Computed values

Sc3NiAu2 (P4/mmm), Cd replacing Au (Cd_Au), 1 out of 8 / vdW-DF-cx (remark: doubtful: it includes the strain energy of another functional's geometry) / substitutional energy 1.14 eV
Ba2Zn4Ga3Ge (C222), Cd replacing Ga (Cd_Ga) (5-fold site), 1 out of 9 / r²SCAN (remark: doubtful) / substitutional energy 0.36 eV
Ge2Sb4S3Te5 (Cm), Br replacing S (Br_S) (site 1 of 3), 1 out of 9 / optB88-vdW (remark: doubtful: it includes the strain energy of another functional's geometry) / substitutional energy -0.04 eV
Sr2Ca6Ir (Fm-3m), La replacing Ca (La_Ca), 1 out of 24 / PET-OMAD-S (machine-learned potential) / substitutional energy 0.25 eV
Gd3YO6 (R-3), Al replacing Y (Al_Y) (site 2 of 2), 1 out of 4 / HSE06 (remark: doubtful: it includes the strain energy of another functional's geometry) / substitutional energy 2.64 eV
Ca2CuGa3Al4 (C222), Hg replacing Ga (Hg_Ga) (5-fold site), 1 out of 9 / PBEsol / substitutional energy -0.01 eV
ordered MoSe1.25Te0.75 (P1), I replacing Te (I_Te) (site 1 of 3), 1 out of 6 / HSE06+D3(BJ) (remark: doubtful: it includes the strain energy of another functional's geometry) / substitutional energy 0.89 eV
In2GaSe3 (C2/m), Si replacing In (Si_In) (next to 1 In and 3 Se), 1 out of 12 / PBEsol+D3(BJ) (remark: doubtful: it includes the strain energy of another functional's geometry) / substitutional energy 1.28 eV
V3Ir5 (Amm2), Rh replacing Ir (Rh_Ir) (site 2 of 3), 1 out of 20 / PBEsol / substitutional energy 0.15 eV
Nb3Te4 (P63/m), Sn replacing Nb (Sn_Nb), 1 out of 12 / PBEsol / substitutional energy 2.33 eV
BaSbAs (P3m1), Al substituting for As, 1 in 9 / PBEsol (remark: doubtful: the cells may differ in a second way, such as a distortion that only some of them made, so their differences needn't come from the stated change) / substitutional energy 0.82 eV
Sn4S5SeTe2 (Pm), Br replacing S (Br_S) (site 5 of 5), 1 out of 10 / LDA (remark: doubtful: it includes the strain energy of another functional's geometry) / substitutional energy -0.36 eV
CuGePSe (R3m), Sb replacing Se (Sb_Se), 1 out of 13 / LDA (remark: doubtful: it includes the strain energy of another functional's geometry) / substitutional energy 1.44 eV
SrCu (Pnma), Hf substituting for Sr (7-fold site), 1 in 16 / PBEsol / substitutional energy 1.28 eV
Zn2SnSiAs4 (I-4), Cu replacing Zn (Cu_Zn) (site 1 of 2), 1 out of 8 / PET-OMat-S (machine-learned potential) / substitutional energy 0.68 eV
La4YSe5 (I4/mmm), Cl substituting for Se (next to 6 La), 1 in 25 / r²SCAN / substitutional energy 0.85 eV
chalcopyrite MgSiAs2 (I-42d), Se replacing Si (Se_Si), 1 out of 8 / HSE06 (remark: doubtful: it includes the strain energy of another functional's geometry) / substitutional energy 2.44 eV
Pb3SnSe2Te2 (P4mm), In replacing Sn (In_Sn), 1 out of 4 / SOGGA (remark: doubtful: it includes the strain energy of another functional's geometry) / substitutional energy 0.26 eV
wurtzite MgSe, Sb replacing Mg (Sb_Mg), 1 out of 24 / r²SCAN / substitutional energy 4.39 eV
TaMo3Ge4Si4 (Pm), Ga replacing Si (Ga_Si) (next to 3 Ge, 3 Mo, 2 Si and 2 Ta), 1 out of 8 / optPBE-vdW (remark: doubtful: it includes the strain energy of another functional's geometry) / substitutional energy 0.68 eV
CrPt6Ga (P4/mmm), Zn replacing Ga (Zn_Ga), 1 out of 4 / PBEsol / substitutional energy 0.27 eV
CdZn3S2Te2 (Cm), Ag substituting for Zn (site 6 of 6), 1 in 12 / HSE06 (remark: doubtful: it includes the strain energy of another functional's geometry) / substitutional energy 1.33 eV
γ′-Co4N, P replacing N (P_N), 1 out of 8 / PBEsol / substitutional energy 0.73 eV
Pt2NiCuAl6 (Cm), Au replacing Pt (Au_Pt) (next to 8 Al, 2 Cu and 1 Pt), 1 out of 6 / MS-PBEl (remark: doubtful: it includes the strain energy of another functional's geometry) / substitutional energy 1.56 eV